First-principles data

## Ba₄GeTeI₂ (No. 10), N substituting for Ge, 1 in 4
r2SCAN+D3(BJ)+SOC results
remark: doubtful: it includes the strain energy of another functional's geometry
energy of substitution: 0.5 eV

## TaCo₂P₂ (No. 164), Cl substituting for P, 1 in 12
PET-OMAD-S (machine-learned potential) results
energy of substitution: 3.0 eV

## AsSe₂ (No. 12), Bi substituting for Se (next to 1 Se), 1 in 24
vdW-DF results
remark: doubtful: it includes the strain energy of another functional's geometry
energy of substitution: 0.2 eV

## Sc₅Si₂Sb (No. 69), Zr substituting for Sc (4-fold site), 1 in 20
PET-OMAD-S (machine-learned potential) results
energy of substitution: -0.1 eV

## IrSn (No. 164), Cd substituting for Ir, 1 in 18
r²SCAN results
energy of substitution: 0.5 eV

## BaCoSi2 (Pmmn), Y substituting for Ba, 1 in 8
PET-MAD-S 1.6 (machine-learned potential) results
energy of substitution: 0.0 eV

## TiNb₂Ru₄Al (No. 166), Pb substituting for Al, 1 in 4
vdW-DF results
remark: doubtful: it includes the strain energy of another functional's geometry
energy of substitution: 3.6 eV

## Au₅Sb₃ (No. 25), Pb substituting for Sb (site 1 of 3), 1 in 12
HSE results
remark: doubtful
energy of substitution: 0.1 eV

## Pt2PdSi4 (R-3m), Ag substituting for Pt, 1 in 8
DFT-LDA results
remark: doubtful: it includes the strain energy of another functional's geometry
energy of substitution: 2.5 eV

## Ga₂S₂Te (No. 109), Co substituting for Ga, 1 in 16
HSE results
energy of substitution: 1.1 eV

## disilicon carbide (Si₂C) (No. 141), N substituting for C, 1 in 10
GGA-PBEsol results
energy of substitution: -0.1 eV

## ZrWC₂ (No. 143), Hf substituting for Zr (6-fold site), 1 in 9
r2SCAN+SOC results
energy of substitution: -0.1 eV